DFT results

formula	case	functional	remark	result
amorphous InGaZnO4 (cooled at 3 K/ps)	10 non-hydroxyl O atoms (those within 4 Å of the defect) at interstitial H (charge -1; as a hydroxyl; nearest metals Zn at 2.2 Å, In at 2.6 Å, Ga at 2.6 Å, In at 2.7 Å and In at 2.8 Å)	r2SCAN meta-GGA	not checked against measurements; a learned potential made the glass; metals trap two of the electrons, and in HSE06 such forms are almost never as stable as charge +1; includes a lasting rearrangement of the glass; without the cell's charged background, about 0.2 eV higher per unit of positive charge	initial-state ⟨EB(defect) − EB(no defect)⟩ for the O 1s level of the same atoms 0.02 eV
Ni adatom on Si-terminated fluorite NiSi2(111)	ideal bulk truncation, energetically most favorable termination	PBEsol + transition-state theory with r2SCAN vibrations	the same calculation in r2SCAN missed its lab check on pure metals' adatoms; which defect holds an off-stoichiometry is unsure; a lower path may exist; this ideal face wouldn't be stable in equilibrium	log10 of the surface mass-transport diffusivity δD (cm³/s) at 100 °C, stoichiometric crystal -45.8; log10 of the surface mass-transport diffusivity δD (cm³/s) at 300 °C, stoichiometric crystal -32.9; log10 of the surface mass-transport diffusivity δD (cm³/s) at 400 °C, stoichiometric crystal -29.3
gaseous GeH2(PH3)⁺	doublet, cation of: dihydrido(phosphine)germanium	ωB97X-D3(BJ)	-	Hirshfeld charge of the germanium atom 0.39 e; partial charge (Hirshfeld) per terminal H on the central Ge 0.01 e; net Hirshfeld charge of the phosphine fragment 0.59 e; Hirshfeld spin population on the Ge atom 0.78; spin population (Hirshfeld) of each terminal hydrogen attached to the central germanium 0.06; Hirshfeld fragment spin of the phosphane ligand 0.11
H–Ta pair (neutral atoms, isolated)	lowest-energy electronic solution found, classical scattering integral over the repulsive part of the pair potential, energy as ECM	scalar-relativistic Hartree-Fock	not checked against measurements	momentum-transfer cross section at 100 eV 1.20 Å²; momentum-transfer cross section at 300 eV 0.576 Å²; momentum-transfer cross section at 1000 eV 0.223 Å²; momentum-transfer cross section at 3000 eV 0.0826 Å²